{"formula": "SSeW", "case": "nanosheet", "xc": "DFT (LDA)", "remark": "doubtful", "electron affinity χ [eV]": 4.19}
{"formula": "BiSbSeTe2", "sg": "R3m", "xc": "PBE+D3(BJ)", "Hill-averaged shear modulus G_H [GPa]": 24.57, "polycrystalline Young's modulus (Hill) [GPa]": 60.91, "stiffness matrix element C11 [GPa]": 82.85, "stiffness matrix element C12 [GPa]": 20.03, "stiffness matrix element C13 [GPa]": 26.38, "stiffness matrix element C33 [GPa]": 48.30}
{"formula": "IrNbSi(001)", "sg": "Pnma", "case": "thickness t = 14.5 Å", "xc": "DFT-PBEsol", "mean nearest-neighbour (NN) spacing [Å]": 2.475, "height difference between the highest and lowest nuclei in the film [Å]": 12.99, "closest atom–atom distance [Å]": 2.360}
{"formula": "Mg2O5Zn3", "sg": "R3m", "case": "nitrogen atom occupying an oxygen lattice site (site 4 of 5), dopant: N, 6.67%", "xc": "DFT-PBE", "cell length a [Å]": 3.264, "lattice parameter c [Å]": 40.06, "avg. dopant–NN distance (4 neighbors) [Å]": 2.029, "lattice volume change on a per-atom basis [%]": 0.663}